DFT results

orthorhombic InMoO4 [Cmmm, No. 65], (0 1 0) surface plane, O-terminated, with InMoO2 beneath by r2SCAN+U → energy of occupied surface states above the valence band maximum 0.67 eV, energy of the lowest unoccupied surface state below the CBM 0.12 eV, half the trace of the surface stress tensor (tensile positive) 1.6 N/m
anti-CdI2-type CTa2, dilute Ba_{Ta} by r²SCAN (remark: with a chemical potential of -0.64 eV for the replaced atom) → enthalpy of solution from the pure element 6.96 eV
BxIr1−xAs (x = 0.967) [F-43m, No. 216], random substitutional alloy by r²SCAN → mean nearest-neighbour B–As distance 2.08 Å, mean nearest-neighbour Ir–As distance 2.31 Å
orthorhombic As4Cd2Si [Pnma, No. 62], Sn_{As}, site 4c at 0.11 0.25 0.43, in the growth that favours it most by r2SCAN with HSE06 band edges → defect formation enthalpy with the Fermi energy at midgap 0.70 eV
orthorhombic GeMgN4Sr3 [Pnna, No. 52], neutral V_{Sr}, site 8e at 0.11 0.15 0.41, Sr-rich by r²SCAN → unrelaxed defect formation energy 6.24 eV
baddeleyite-type HfO2, Ca_{Hf} by HSE (remark: the host may rearrange around Ca_Hf(0)) → E(0/2−) - E_VBM 1.22 eV, E_CBM - E(0/2−) 4.47 eV
Ca5Ga6O14 [Cmc21], La on Ca's site, site 4a at 0 0.03 0, in the growth that favours it most by r2SCAN with HSE06 band edges → defect formation enthalpy with the Fermi energy at midgap -1.37 eV
trigonal HfMo2O8 [P-31c, No. 163], Mo_{Hf}, site 2b at 0 0 0 by r2SCAN+rVV10 with HSE06 band edges → zero-phonon energy for electron capture at a centre of charge +2 2.36 eV, relaxation energy E_rel (electron capture, initial charge +2) 0.60 eV, mean phonon energy E_ph for capture of an electron by the +2 charge state 93 meV, lower limit on the Huang–Rhys factor for electron capture by a center of charge +2 6.5, classical energy barrier to non-radiative electron capture by the defect in charge state +2 1.28 eV, peak emission energy E_em for electron capture at charge +2 (if radiative) 1.76 eV
wurtzite AlN [P63mc, No. 186], Hf_{Al}–Ge_{Al} center by PBE0 → E(2+/0) - E_VBM 4.29 eV, E(0/1−) - E_VBM 5.11 eV, E(1−/2−) - E_VBM 5.74 eV
tetragonal Al8Fe4Y [I4/mmm, No. 139], (1 1 0) surface plane, terminated by a half layer of Fe, with 2 Al beneath by r²SCAN → site-projected magnetic moment of the outermost Fe atoms 2.76 Bohr magnetons
orthorhombic GeS3Ta [Pnma, No. 62], (1 0 1) surface plane, Ge-terminated, with S and S beneath by r2SCAN+rVV10 → half the trace of the surface stress tensor (tensile positive) 0.2 N/m
monoclinic AgAuS4 [P2/c, No. 13], (1 1 0) surface plane, S-terminated, with S beneath by r²SCAN → γ_surf 0.23 J m-2
tetragonal BiSnZr [P4/nmm, No. 129], (0 0 1) surface plane, Bi-terminated, with Zr beneath by r2SCAN+rVV10 → half the trace of the surface stress tensor (tensile positive) 0.2 N/m
Mg2SiO4 [Fd-3m], (110) surface, ending in half a plane of MgO2 over MgSiO2 by r²SCAN → energy of occupied surface states above the valence band maximum 0.78 eV, energy of the lowest unoccupied surface state below the CBM 0.95 eV, half the trace of the surface stress tensor (tensile positive) -2.4 N/m
post-perovskite CaIrO3, isolated Ge solute atom by r²SCAN (remark: it replaces Ir) → solution energy at the solubility limit 0.79 eV, solute relaxation volume -3.9 Å³ per solute atom
orthorhombic As3In4P [Pmm2, No. 25], (0 1 0) surface plane, InAs-terminated, with InP beneath, from the bulk band edges by r2SCAN+rVV10 → VBM depth below vacuum 5.13 eV
monoclinic AsBiO5Pb [C2/m, No. 12], (0 0 1) surface plane, O-terminated, with As beneath, from the bulk band edges by r²SCAN → VBM depth below vacuum 8.03 eV
Y4Al2O9 [P21/c], O vacancy, site 4e at 0.08 0.51 0.39 by r2SCAN with HSE06 band edges (remark: further charges may be stable) → emission linewidth at 300 K for hole capture by the +1 charge state 0.68 eV
HP2-S2Si [P21/c, No. 14] by r²SCAN → formation enthalpy -0.74 eV per atom [measured: S2Si (Ibam): formation enthalpy = -250.6 kJ/mol (298 K)]
zircon-type HfO4Si, N_{O}–N_{O} center by r²SCAN (remark: the host may rearrange around N_O–N_O(+3)) → E(3+/2+) - E_VBM 0.79 eV
Ba2Y(CO3)2F3 [Pbcn], neutral Ba vacancy, Ba-rich by r²SCAN → unrelaxed defect formation energy 12.38 eV
SbAsSe3 [Pnma], As vacancy, in the growth that favours it most by r2SCAN+rVV10 with HSE06 band edges → defect formation enthalpy with the Fermi energy at midgap 0.75 eV
beta-Ga2O3 [C2/m, No. 12], Ti_{Ga}–N_{O} center by r²SCAN (remark: at or just beyond a band edge in HSE06) → E(0/1−) - E_VBM 3.64 eV
RbKS [Pnma], self-trapped hole by r2SCAN+rVV10 → stabilisation energy of the self-trapped state 0.30 eV, E_t − E_v 0.79 eV, strain energy of the distorted lattice 0.49 eV